Simulation summary

In-Ga-Zn oxide (amorphous, 1:1:4 metal atomic ratio), O atom (neighbours Ga at 1.96 Å (which has 4 O), Zn at 1.97 Å (4 O), Zn at 2.14 Å (4 O), Zn at 2.14 Å (4 O); 1.78 Å from the defect) at an O vacancy (charge +2; the missing O was bonded to 1 Ga and 3 Zn; nearest metals Ga at 1.8 Å, Zn at 2.0 Å, Zn at 2.3 Å, Zn at 2.5 Å and Ga at 2.9 Å), smeared by 1 eV, energy axis anchored to the peak position measured for ZnO | LAK with a full core hole on r2SCAN geometries (remark: such values missed their lab check; a learned potential made the glass) | photon energy at which the O K-edge absorption cross section first reaches 0.25 Mb: 531.83 eV | O K-edge XAS intensity-weighted average energy (IWAE, 528–548 eV): 538.25 eV | position of the only O K-edge absorption peak: 533.6 eV
reaction Rh(hfac)(CO)2* + O* → Rh(CF3C(O)CC(CF3)O)(CO)2* + OH* on Rh(111) precovered with 7.6 O per nm², 1.57 nm² cell, hfac: hexafluoroacetylacetonate | optB88-vdW//rev-vdW-DF2 (remark: the same calculation in rev-vdW-DF2 missed its lab check on clean surfaces' barriers; the layer rearranges into a higher form than its reference, and a lower one may exist; the layer has a lower arrangement that the search missed; the barrier may be too high, as the path starts above the reactants' lowest state; the search may have missed a lower arrangement of the layer) | ΔE‡ from the separately adsorbed reactants: 2.71 eV
OH-terminated amorphous SiO2 (4.1 OH nm⁻²), band of the symmetric Ru-C stretch of CH bonded to two C and Ru (mixed with the Ru-O stretch of OH bonded to Ru and Si; one mode per cell) at the reacting site before the step O-H* + O-Ru(C5H5)* → (O)2Ru* + CpH (earlier: RuCp2 binds at O-H and loses Cp as CpH), cell covering 1.5 square nanometres | DFT (PBEsol) (remark: not checked against measurements; one small patch, and a learned potential made the glass; less sure, as it couples to atoms that were held; rough, from few k-points) | infrared intensity per cell, sum of the two in-plane polarizations: 69 km/mol
cubic SiC (space group F-43m, #216), undissociated screw dislocation with interstitial Li at its core,, Burgers vector 1/2⟨110⟩, line along ⟨110⟩, core structure: glide set, reconstructed with a double period, one defect per 12.3 Å of line | DFT (r2SCAN) (remark: not checked against measurements) | core-site defect level (+1/0) above bulk Ev: 1.18 eV | core-site defect level (0/-1) above bulk Ev: 1.69 eV
one additional Br atom incorporated in an amorphous WSi2 matrix, in one cell, at the highest saddle of the easiest endless path, with nearby atoms Si 2.40, W 2.48, Si 2.50, Si 2.57, Si 2.72 Å away, without zero-point energy | RPBE on rescaled r2SCAN geometries (remark: not checked against measurements; for H in metallic glasses such barriers are mostly above the measured ones; a learned potential made the glass) | activation energy for permeation per atom relative to Br2 gas: 5.21 eV
gas-phase dissociation ScCp2(SiH3)⁺ (rearranged) → ScCp2 + SiH3⁺ | ωB97M-V//ωB97X-D3(BJ) (remark: not checked against measurements) | ΔE_diss(0 K): 3.39 eV
HfZrO4 (space group Pc, #7), silicon-silicon pair (Si(Hf)–Si(Hf)), polar orthorhombic phase, Hf and Zr in alternate (001) planes, charge +1, spin 1/2, about C1 symmetry, nucleus: O with 1 Si at 1.75 Å and 2 Zr at 2.18 to 2.32 Å, 2.21 Å from the atom with the most spin | DD-PBE0 on HSE06 geometries (remark: a lower, rearranged state exists) | Fermi contact hyperfine coupling a_iso of ¹⁷O: -43.8 MHz | anisotropic ¹⁷O hyperfine coupling constant b (A∥ = a + 2b): -42.1 MHz | electric quadrupole interaction constant eQV_zz/h of O-17: -2.91 MHz | integrated spin magnetization in the atom's Voronoi volume: 0.247 electrons
aqueous [WO2(C2HO4)2(C2H2O4)(H2O)], octahedral, singlet, ligand bound by 3 carboxyl O, protonated at carboxyl O ×4; ligand, in any protonation state: oxalate | ωB97M-V/SMD//B3LYP-D4 with 12 explicit outer waters | total IAO charge on the outer water molecules: 0.42 e
the transition state of the gas-phase ligand exchange WO(CH3)F3 + Al(CH3)3 → WO(CH3)2F2 + Al(CH3)2F, singlet path | ωB97X-V | length of the W-F bond being cleaved: 2.33 Å | W-F Mayer bond order (breaking bond): 0.21 | length of the Al-C bond being cleaved: 2.40 Å | Al-C Mayer bond order (breaking bond): 0.29 | d(W–C) of the forming bond: 2.26 Å | MBO of the forming W–C bond: 0.78
the aqueous cleavage of the W-O bond of WO2(OH)-OWO2OH (a cluster model of WO3) by H3PO4, 6 further explicit waters, etchant at 1 mol/L, a path on which the metal first binds the new group | PBE0-D3(BJ)/SMD//B3LYP-D4 (remark: this method missed its lab check; the vibrations don't confirm a saddle; includes the metal's uptake of water; the metal may hold too few waters; forms with a further bridge, which can be much lower, were left out) | G_rel(TS2) at 25 °C (W–O bond rupture, isolated reactants = 0): -3.3 kJ mol⁻¹
In-Ga-Zn oxide (amorphous, 2:3:1 metal atomic ratio), O atom (neighbours Ga at 1.80 Å (which has 4 O), Zn at 1.98 Å (4 O), In at 2.09 Å (5 O); 2.94 Å from the defect) at interstitial H (charge -1; as H on metal; nearest metals In at 2.0 Å, In at 2.0 Å, Ga at 2.6 Å, Zn at 3.2 Å and In at 3.3 Å) | LAK ΔSCF on r2SCAN geometries (remark: not checked against measurements; a learned potential made the glass; usually not the lowest form at this charge; without the cell's charged background, about 0.2 eV higher per unit of positive charge) | XPS chemical shift ΔEb of the O 1s level relative to its mean in the defect-free film: -0.30 eV
gaseous CoCl2(NCMe), name: (acetonitrile)dichlorocobalt | binary-encounter-Bethe (BEB) theory on G0W0 levels//ωB97X-D3(BJ) (remark: not checked against measurements) | Maxwellian electron-impact ionization rate coefficient at Te = 2 eV: 3.9e-16 m³/s | Maxwellian electron-impact ionization rate coefficient at Te = 3 eV: 3.3e-15 m³/s | Maxwellian electron-impact ionization rate coefficient at Te = 5 eV: 2.1e-14 m³/s | Maxwellian electron-impact ionization rate coefficient at Te = 10 eV: 1.1e-13 m³/s
tetragonal Os2Al3 (space group I4/mmm, #139), unsupported (110) film with a thickness of 0.66 nm, made, at 300 K, for charge transport in the [1-10] direction in a slab of 3 atomic planes | PBEsol + non-self-consistent spin-orbit coupling on rescaled r2SCAN geometries (remark: not checked against measurements) | conductance per unit width in the ballistic limit: 5.03 G₀/nm | ballistic conductance per unit area: 0.591 ×10¹⁵ S/m² | ballistic conductance per unit area normalised by its bulk value: 1.07 | (σ/τ)/(σ/τ)_bulk at equal constant τ: 0.572
orthorhombic TiSi2 (space group Cmcm, #63), unsupported (001) film with a thickness of 0.71 nm, made, thickness of 4 atomic planes | PBEsol on rescaled r2SCAN geometries | electronic density of states at the Fermi energy, N(EF): 0.517 states/(eV atom)
Ir(111) with a quarter monolayer of O adsorbed at fcc hollows in a (2×2) pattern, O atom (bonded to C; O-C 1.14 Å; one of 4 alike) of intact adsorbed dicobalt hexacarbonyl tert-butylacetylene, 0.98 nm⁻² coverage | RPBE ΔSCF on r2SCAN+rVV10 geometries (remark: not checked against measurements; at best metastable, as a reacted form is lower; a charge-transfer final state, so the main line may lie higher) | ΔEB(O 1s) + Φ(adsorbate-free surface), relative to gaseous Co2(CO)6(HC≡CtBu), O bonded to C: -1.03 eV
oxygen vacancy with incorporated fluorine near the interface between amorphous La2O3 and the amorphous SiO2 beneath it, d_int = 2.4 Å (in a-La2O3, from interface #1) | TASK (remark: one site in one model; shallow levels aren't counted; includes a wider rearrangement of the stack) | q(EF = E_VBM), a-La2O3: 1 e | stable charge state at the CBM of amorphous La2O3: -1 e
In-Ga-Zn oxide (amorphous, 5:1:6 metal atomic ratio), O atom (bonded to 1 In and 3 Zn; to 2 In and 2 Zn without the defect; 2.88 Å from the defect) at an O vacancy holding one H (charge -1; as H on metal; the missing O was bonded to 4 Zn; nearest metals Zn at 1.8 Å, Zn at 1.9 Å, Zn at 2.1 Å, Zn at 2.1 Å and Ga at 3.5 Å) | DFT (r2SCAN) (remark: such values missed their lab check; a learned potential made the glass; it may ionize in a larger cell; metals trap two of the electrons, and in HSE06 such forms are almost never as stable as charge +1) | ¹⁷O C_Q: 3.32 MHz | electric field gradient asymmetry parameter: 0.25
amorphous HfO2 with 6.7 F/nm², etch step *HfF5 + HF(g) → *HfF5-F + H (on 1 O) (HF splitting its H-F bond), at a site where one Hf atom starts bonded to F at 1.89, F at 2.06, F at 2.09, F at 2.15, F at 2.16, O at 1.96 Å, 1.19 nm² cell | rev-vdW-DF2//r2SCAN+rVV10 (remark: not checked against measurements; an adsorbed atom ends beneath the surface; one patch of a glass that a learned potential made; one site of one small amorphous model; the surface is metastable, as it has a lower form) | ΔE of the same dissociation (separated reactants → most stable product found, not necessarily bonded as written): -0.67 eV
amorphous InGaZnO4 with 6.9 OH per nm², surface Zn atom (bonded to 3 O, and to N of the adsorbate; 1.0 Å below the adsorbate-free surface's top heavy atom) beside intact adsorbed (3-dimethylaminopropyl)dimethylindium, coverage 0.86 per nm² | r2SCAN+rVV10 (remark: one small patch, and a learned potential made the glass; the surface is metastable, as it has a lower form; partly dissociated, with a bond stretched by over 18%; a bond of the surface opens) | minimum Zn–O bond length: 1.93 Å | max. Zn-O bond distance: 1.97 Å | length of the Zn-N bond to the adsorbed species: 2.14 Å
hexagonal TaSi2 (space group P6222, #180), gallium at an interstitial site (Ga(i)) | PBEsol on r2SCAN geometries (remark: not checked against measurements; it pushes an atom of Si off its site) | solution energy of Ga relative to bulk Ga: 4.39 eV
amorphous In-Zn oxide (In:Zn = 1:2), Zn atom (bonded to 4 O; 2.81 Å from the defect) at an O vacancy holding one H (charge -1; as H on metal; the missing O was bonded to 3 Zn; nearest metals Zn at 1.7 Å, Zn at 1.7 Å, Zn at 2.8 Å, Zn at 3.1 Å and In at 3.1 Å) | DFT (r2SCAN) (remark: not checked against measurements; a learned potential made the glass; it may ionize in a larger cell; metals trap two of the electrons, and in HSE06 such forms are almost never as stable as charge +1; includes a lasting rearrangement of the glass; without the cell's charged background, about 0.2 eV higher per unit of positive charge; with the core hole its sign may differ) | initial-state ΔBE(Zn 1s) vs. the Zn mean in the defect-free film: 0.40 eV | ΔEB(Zn 1s, initial state) with respect to the same site in the defect-free cell: 0.31 eV
Si2N2O (space group Cmc21), Al on Si's site next to Al on Si's site, charge -1, spin 1/2, about C1 symmetry, nucleus: Si with 1 O at 1.63 Å and 3 N at 1.71 to 1.73 Å, 4.33 Å from the atom with the most spin | r2SCAN on HSE06 geometries | integrated spin magnetization in the atom's Voronoi volume: 0.002 electrons
(2×1)-reconstructed Si(100) surface with one Si–OH and one Si–H per dimer, all Si–OH on the same side of the row, C atom (in C4H12O4Ti; bonded to 3 H and O; C-O 1.40 Å; one of 3 alike) of reacted Ti(OMe)4 (turned into C4H13O5Ti (with OH from the slab, on Si)), 0.85 nm⁻² coverage | PBEsol ΔSCF on r2SCAN+rVV10 geometries (remark: not checked against measurements; the surface is metastable, as it has a lower form; other products may be lower) | core-level C 1s binding-energy shift (relative to C bonded to 3 H and O in gaseous Ti(OMe)4): -0.62 eV
a single Ge adatom on bare GaAs(110) | rev-vdW-DF2 (remark: the same calculation in r2SCAN+rVV10 missed its lab check on barriers) | surface migration energy by the hopping mechanism, easiest direction: 0.421 eV | second-lowest directional hopping barrier for surface diffusion: 0.907 eV
gas-phase reaction LaCp2(OH) → LaCp2 + OH | PBE0-D3(BJ) (remark: not checked against measurements) | ΔS(298 K, 1 bar) for the reaction: 143 J/(mol K)
antipolar Pbca-HfO2 with 6.25% of the host cations replaced by yttrium and 6.25% by niobium, on a (001) polar-phase template at +2% epitaxial strain, in its own energetically favored orientation, one Hf28Y2Nb2O64 quasirandom configuration | r2SCAN+rVV10 (remark: not checked against measurements) | energy above the polar Pca2_1 film: -22.6 meV per formula unit
clean Ta(110), band of the bend of CH bonded to two C and Ta (mixed with the C-C stretch of CH bonded to two C and Ta; bend of CH bonded to two C and two Ta; the higher in wavenumber of 2 such; one mode per cell) at the reacting site after the step RuCp2 → Ru(C5H5)* + C5H5*, cell covering 1.2 square nanometres | r2SCAN+rVV10 (remark: the product may have lower forms) | band composition (share of the assigned motion): 47 %
additional platinum atom in the amorphous HfO2 matrix, in the -1 charge state, mean over the most stable site of each cell | DFT (r2SCAN) (remark: a learned potential made the glass) | QB(Pt): -0.54 e | total spin moment M_tot: 1 μB
rock-salt ZnO co-doped with 25 at.% Li and 25 at.% Ga (cation basis), 0 GPa, Zn24Li12Ga12O48 quasirandom supercell, single configuration | DFT-LDA (remark: not checked against measurements) | cell length a: 4.157 Å
H/Si0.5Ge0.5(100)-(2×1) with two H per dimer, one on each atom, Si atom (in Cl5Si2; bonded to 3 Cl and Si) of the adsorbed product of the step Si-H* + Si2Cl6 → Si-Si(SiCl3)Cl2* + HCl (SiCl3 = trichlorosilyl), 0.82 nm⁻² coverage | PBEsol ΔSCF on r2SCAN+rVV10 geometries (remark: not checked against measurements; one random arrangement of the alloy; the product may have lower forms) | ΔEB(Si 2p3/2) relative to Si coordinated by 3 Cl and one Si in Si2Cl6 gas: -1.81 eV
amorphous Ga-Zn oxide (Ga:Zn = 5:1), Ga atom (bonded to 4 O; 3.22 Å from the defect) at an O vacancy (charge 0; the missing O was bonded to 3 Ga; nearest metals Ga at 1.3 Å, Ga at 1.4 Å, Ga at 3.0 Å, Ga at 3.2 Å and Ga at 3.5 Å) | LAK on r2SCAN geometries (remark: such values missed their lab check; a learned potential made the glass; includes a lasting rearrangement of the glass) | ⁷¹Ga C_Q: 13.0 MHz
β-Si3N4(0001) with NH2 at 6.0 × 10¹⁴ cm⁻² and NH at 6.0 × 10¹⁴ cm⁻², reaction Si-N-H* + BCl3 → Si-N-BCl2* + HCl (next cycle's ligand exchange; following N-H* + SiCl4 → N-SiCl3* + HCl and then N-SiCl3* + NH3 → N-SiCl2(NH2)* + HCl and then N-SiCl2(NH2)* + NH3 → N-SiCl(NH2)2* + HCl and then N-SiCl(NH2)2* + NH3 → N-Si(NH2)3* + HCl; the grafted Si is bonded to one NH of the surface), calculated in a cell of 1.50 square nanometers | RPBE//r2SCAN+rVV10 (remark: r2SCAN+rVV10 missed its lab check on barriers) | E(TS) − E(adsorbed reactants): 0.91 eV | TS energy relative to isolated reactants: 0.20 eV | back-reaction barrier from the surface-bound products: 0.40 eV | overall barrier Eb (biggest climb from any state to a downstream state, up to and including desorption): 0.91 eV